DFT results

compound, case, functional, remark, result
amorphous Ga2O3, "O atom (bonded to 3 Ga; 2.56 Å from the defect) at an O vacancy holding one H (charge +1; as H on metal; the missing O was bonded to 3 Ga; nearest metals Ga at 1.7 Å, Ga at 2.5 Å, Ga at 2.6 Å, Ga at 3.6 Å and Ga at 3.6 Å)", HSE06 on r²SCAN geometries, such values missed their lab check; a learned potential made the glass; includes a lasting rearrangement of the glass, electric quadrupole coupling constant C_Q of the O-17 nucleus 5.93 MHz
N-incorporated SiO2 on the polar surfaces of 4H-SiC, "Si atom (bonded to 2 O at 1.64 to 1.68 Å, 1 N at 1.76 Å and 1 C at 1.92 Å; 1.8 Å from the defect's centre; 2.2 Å into the amorphous SiO2 from the interface at the Si face (0001) of 4H-SiC) at an O vacancy (charge +2; 2.0 Å into the amorphous SiO2 from the interface at the Si face (0001) of 4H-SiC) in a stack", HSE06 ΔSCF, atoms' shifts narrowly missed their lab check; one small model of the interface; atoms move off their sites; the frozen core made Si's shifts 12% too large in test molecules; includes this model's interface dipole, Si 2p core-level shift (CLS) referenced to the average binding energy inside the 4H-SiC with the defect absent 2.13 eV
gas-phase dissociative electron attachment e⁻ + HfEtCl → HfCl⁻ + C2H5, -, PBE0-D3(BJ)//ωB97X-D3(BJ), not checked against measurements; the spin-orbit correction may lower a closed shell slightly too much, "Eth (thermochemical, 0 K) 2.34 eV"
La-substituted wurtzite AlN (8.33% cation-site substitution), "(0001) film, -2% epitaxial strain, one Al44La4N48 SQS supercell", DFT (PBEsol), the same calculation in r2SCAN+rVV10 missed its lab check, ε∞ (E ⊥ c) 5.08; high-frequency dielectric constant parallel to the c axis 5.31
the gas-phase reaction Ru(dmbd)(CO)3 → Ru(CO)3 + dmbd, "dmbd: 2,3-dimethylbutadiene", a collision-limit estimate on PBE0-D3(BJ) with Lindemann falloff, not checked against measurements, "common logarithm of an upper bound to k in s⁻¹ at 300 °C, N2 bath gas at 100 Pa -4.9"
α-Ge, "V_Ge–O_i pair, at the measured lattice, charge -1, spin 1/2, about Cs symmetry, nucleus: Ge with 4 Ge at 2.45 to 2.48 Å, 6.5 Å from the atom with the most spin", HSE06 hybrid DFT, probably depends on the cell's size; sensitive to the k-mesh, site spin magnetisation (Voronoi-cell integration) 0.015 electrons; local s-channel spin population (PAW-sphere projection) 0.004 electrons; atomic p spin population ρp (PAW sphere) 0.005 electrons
two-atom system of uncharged Ga and Kr in free space, "vs. Ecm, classical scattering on the repulsive part of V(r), lowest state found", scalar-relativistic r²SCAN, not checked against measurements, momentum-transport cross section for collisions at 100 eV 4.16 Å²; momentum-transport cross section for collisions at 300 eV 2.50 Å²; momentum-transport cross section for collisions at 1000 eV 1.39 Å²; momentum-transport cross section for collisions at 3000 eV 0.722 Å²
gas-phase reaction Ti(N(CH3)2)4 + SiH(NH2)3 → TiH(N(CH3)2)3 + Si(NH2)3(N(CH3)2), second reactant: a molecular model of a hydride on nitride; surface modeled: silicon nitride, transition-state theory with Eckart tunneling on PBE0-D3(BJ)//ωB97X-D3(BJ), not checked against measurements, log10 k_HPL at 100 °C (k in cm³/molecule/s) -24.3; log10 k_HPL at 200 °C (k in cm³/molecule/s) -22.6; log10 k_HPL at 300 °C (k in cm³/molecule/s) -21.5; log10 k_HPL at 400 °C (k in cm³/molecule/s) -20.6
aqueous half-reaction [Cu(C2H2O2S)(H2O)3] + e⁻ ⇌ [Cu(C2H2O2S)(H2O)2]⁻ + H2O, "ligand, in any protonation state: thioglycolate", PBE0-D3(BJ)/SMD//B3LYP-D4 with no outer waters and a literature proton hydration energy, the same calculation in ωB97M-V/SMD missed its lab check; the method's mean absolute error on like measurements is 0.38 V, standard redox potential (vs. SHE) -0.09 V
gaseous BCl2(NMe3), name: dichloro(trimethylamine)boron, ωB97M-V//ωB97X-D3(BJ), -, change in cation energy upon geometry optimization from the neutral structure -1.20 eV
the fcc Cu(111) / about 10 Å of melt-quenched Ta2N / fcc Cu(111) junction, "the lowest in energy of 3 small samples, listed from the bottom up, close-packed rows parallel, the two leads twinned", r2SCAN meta-GGA, this method missed its lab check; a learned potential made the glass, "rigid W_sep at the weakest rigid cut 2.93 J/m2; relaxed work of separation at the weakest rigid cut 2.73 J/m2; rigid work of separation between the lower Cu and the Ta2N 3.72 J/m2; W_sep (rigid), Ta2N to upper Cu 3.45 J/m2"
the aqueous cleavage of the Si-Si bond of Si(SiH3)2(OH)-SiH3 (a cluster model of silicon) by two HF, "3 further explicit waters, etchant at 1 mol/L, its parts already together, associative path", ωB97M-V/C-PCM//B3LYP-D4, this method missed its lab check, ΔG‡ at 25 °C (maximum rise in G from the reactants or any prior minimum) 118.0 kJ mol⁻¹; lg(k/s⁻¹) per bond from Eyring theory at 25 °C and c(preassociated etchant) = 1 mol/L -7.9
"hydroxylated α-cristobalite SiO2(101) (4.9 OH/nm², single silanols)", "etch step (*O)3SiF + CHF3(g) → (*O)2SiF2 + *OCHF2 (CHF3 breaking the Si-O back bond), lateral cell size: 1.63 nm²", HSE06-D3(BJ)//r²SCAN+rVV10 with a ωB97M-V cluster correction, r2SCAN+rVV10 missed its lab check on barriers, "reaction barrier measured from the adsorbed initial state 3.00 eV; transition-state energy relative to the separated reactants 2.70 eV; Ea,rev 2.26 eV; overall activation barrier ΔE‡ (largest uphill difference between any state and a subsequent one) 3.00 eV"
CH3CHO adsorbed on Si-terminated CoSi2(111), -, detailed balance with unit sticking on r²SCAN+rVV10//rev-vdW-DF2, the same calculation in rev-vdW-DF2 missed its lab check on binding energies, log₁₀ of the desorption rate coefficient in s⁻¹ at 200 °C 5.2; log₁₀ of the desorption rate coefficient in s⁻¹ at 300 °C 7.4; log₁₀ of the desorption rate coefficient in s⁻¹ at 400 °C 9.0
reaction of [Ru(NH2OH)(H2O)5]²⁺ with NH2OH in water to give [Ru(NH2OH)2(H2O)4]²⁺ and H2O, "ligand, in any protonation state: hydroxylamine", ωB97M-V/SMD//B3LYP-D4 with no outer waters, this method missed its lab check; the method's mean absolute error on like measurements is 8.1 log units, decadic logarithm of the complexation constant at 25 °C 8.1; ΔrG° at 25 °C -46.1 kJ mol⁻¹
tetragonal (P42/nmc) ZrO2 with Sc on 6.25% of the cation sites and compensating vacancies on 1.56% of the O sites, "clamped to the polar phase's (001) plane at 0% biaxial strain, in its own lowest orientation, one quasi-random Zr30Sc2O63 cell", DFT (PBEsol), the same calculation in r2SCAN+rVV10 missed its lab check, "one third of the trace of the static dielectric tensor at fixed strain 54.8; strain-clamped static relative permittivity normal to the film, fourfold axis perpendicular to the film normal 70.8; smallest principal static relative permittivity, strain-clamped 20.3; median principal value of the static relative permittivity tensor, constant strain 66.3; maximum principal value of the clamped static dielectric tensor (constant strain) 78.0"